According to PET-OMat-S (machine-learned potential), Ta2Se3S3 in Pm (remark: doubtful: it includes the strain energy of another functional's geometry) has a ΔE_mix vs. P21/m TaSe3 and P21/m TaS3 of 6.530 meV per atom.